First-principles data

The oxygen vacancy (VO) in monoclinic Ga2O3 (charge +1, spin 1/2, on the O site with 3 Ga at a mean 1.91 Å, about Cs symmetry, nucleus: O with 3 Ga at 1.85 to 1.90 Å, 3.47 Å from the atom with the most spin, mean of 2 alike) was studied in PBEsol on HSE06 geometries (remark: this charge is never the stable one), where its ¹⁷O A_iso equals -20.0 MHz, its ¹⁷O axial hyperfine parameter b with A∥ = a + 2b equals -1.72 MHz, its ¹⁷O quadrupole coupling constant equals 6.93 MHz and its N↑ − N↓ in the atom's Voronoi cell equals 0.017 electrons.
Within DD-r2SCAN, a hydrogen–oxygen defect pair (H(i)–O(i)) in beta-Si3N4 (total magnetic moment 0 μB for q = +1 and 1 μB for q = 0) (remark: one charge is never the lowest (negative U); such values missed their lab check) is found to have an E_em^vert (e⁻ capture, initial q = +1) of 1.12 eV and a vertical absorption energy for exciting a valence band electron to the defect at charge +1 of 5.83 eV.
the gas-phase dissociative ionization e⁻ + In(tBu)2 → In(tBu) + tBu⁺ + 2 e⁻ was studied in PBE0-D3(BJ)//ωB97X-D3(BJ) (remark: not checked against measurements), where its thermodynamic threshold (T = 0 K) equals 7.39 eV.
Within DFT (r2SCAN), t-Hf0.5Zr0.5O2:Co (P42/nmc) with 3.12% Co on the cation sublattice and 1.56% charge-compensating V_O on the O sublattice (zero stress, one Zr16Hf15CoO63 special quasirandom structure (SQS)) (remark: not checked against measurements; the cell is held, and may deform if free) is found to have an ε_∞ (mean) of 4.89.
Within HSE06 (partly with r2SCAN force constants) + T-matrix and Boltzmann transport, a vacancy on the Ga sublattice of zincblende GaP (F-43m, cubic) (defects of charge -3 at 1×10²⁰ cm⁻³, 300 K, single-mode relaxation time approximation, no scattering by free electrons or holes) (remark: the same calculation in r2SCAN missed its lab check on dopants that give free carriers; the defect's scattering is probably a little low; the change in the bonds probably reaches beyond the atoms calculated; from a small supercell, whose images affect the defect strongly; a lower structure may have been missed; this charge state may not be the stable one) is found to have a phonon frequency at 50% thermal conductivity accumulation of 1.3 THz and a phonon MFP at 50% thermal conductivity accumulation of 520 nm.
Within RPBE//rev-vdW-DF2, SiClI2 adsorbed on Si-terminated ZrSi2(021) (axes c < a < b) (remark: the same calculation in rev-vdW-DF2 missed its lab check) is found to have a formation energy relative to HCl(g), SiH4(g), HI(g) and H2(g) of -2.11 eV.
Within HISS, a-Al2O3/a-SiO2 interface with a nearby oxygen vacancy (d = 0.1 Å from interface 2 into a-SiO2, first shell 1 Al / 1 Si) (remark: one site in one model; a metastable level in HSE06; a nearby site is lower; a lower state of another sort isn't counted; includes a wider rearrangement of the stack; not converged with the cell's size; the same calculation in HSE06 missed its lab check) is found to have a Fermi level above the amorphous Al2O3 VBM at which charge states +2 and +1 have equal formation energy of 2.55 eV.
Within r2SCAN with HSE06 band edges, antimony on the titanium site (SbTi) in tetragonal TiPbO3 (P4mm, tetragonal) (remark: such peaks were too low in GaN; this method missed its lab check on levels) is found to have a luminescence peak if a centre of charge -1 captures a hole radiatively of 1.13 eV.
Within PBE0-D3(BJ)//ωB97X-D3(BJ), dissociative electron capture by gaseous WF5(SH) to give WF4(SH) + F⁻ (remark: not checked against measurements) is found to have a thermodynamic threshold (T = 0 K) of 0.88 eV.
Within DFT (r2SCAN), an In atom (bonded to 6 O; 3.77 Å from the defect) at an O vacancy holding one H (charge -1; as H on metal; the missing O was bonded to 1 In, 1 Ga and 1 Zn; nearest metals Ga at 1.4 Å, In at 1.7 Å, Zn at 2.2 Å, Zn at 3.3 Å and In at 3.5 Å) in amorphous InGaZnO4 (a-InGaZnO4) (remark: such values missed their lab check, which had only other elements; a learned potential made the glass; metals trap two of the electrons, and in HSE06 such forms are almost never as stable as charge +1) is found to have a ¹¹⁵In NMR quadrupolar coupling parameter C_Q of -260 MHz and a η (EFG) of 0.79.
the H⁻ + SbH⁺ ion-pair channel of gas-phase SbH2 under electron impact was studied in r2SCAN-D4//ωB97X-D3(BJ) (remark: not checked against measurements), where its thermodynamic threshold (T = 0 K) equals 10.76 eV.
gaseous Zn(SMe)2 (name: bis(methanethiolato)zinc) was studied in PBE0-D3(BJ)//ωB97X-D3(BJ) (remark: not checked against measurements), where its vertical IE equals 8.58 eV, its adiabatic IP equals 8.39 eV, its electron affinity E(optimized neutral) − E(optimized anion) equals 0.62 eV and its anion vertical detachment energy equals 1.62 eV.
the RuHCl(CO)3···SiH3SiH2Cl product complex formed by gas-phase ligand exchange between RuCl2(CO)3 and Si2H6 (multiplicity = 1) was studied in ωB97X-D3(BJ), where its molar entropy at 298 K and 1 bar referenced to the isolated reactants equals -164.5 J/(mol K) and its overall charge on the first reactant's atoms by Hirshfeld (stockholder) partitioning equals -0.01 e.
Within harmonic transition-state theory on RPBE//rev-vdW-DF2, the reaction Br2* → 2 Br* on Si-terminated TaSi2(10-12) (remark: the saddle is mainly another motion than the bond's breaking; a reactant or product has no intact minimum) is found to have a log10 of the reverse reaction rate per site in s⁻¹ at unit coverages and 300 °C of -9.8.
Co on B's site in ZrB2 (P6/mmm) (rich limits set by the pure elements or spontaneous vacancies, ignoring other compounds) was studied in PBEsol on r2SCAN geometries (remark: not checked against measurements; may not be converged with the cell's size), where its E_sol(Co), Zr-rich, μ_Co = E_bulk(Co) equals 1.25 eV and its E_sol(Co), B-rich, μ_Co = E_bulk(Co) equals 2.87 eV.
Within LAK ΔSCF on r2SCAN geometries, an O atom (neighbours Zn at 1.88 Å (which has 3 O), Ga at 1.97 Å (4 O), Zn at 2.04 Å (4 O), Zn at 2.07 Å (4 O); 2.38 Å from the defect) at an O vacancy (charge +2; the missing O was bonded to 1 Ga and 3 Zn; nearest metals Ga at 2.1 Å, Zn at 2.4 Å, Zn at 2.4 Å, Zn at 2.6 Å and Zn at 2.9 Å) in amorphous indium gallium zinc oxide with an atomic ratio of In:Ga:Zn = 1:3:6 (remark: not checked against measurements; a learned potential made the glass; includes a lasting rearrangement of the glass; without the cell's charged background, about 0.2 eV higher per unit of positive charge) is found to have a XPS chemical shift ΔE_b of the O 1s level relative to its mean in the defect-free film of 0.70 eV.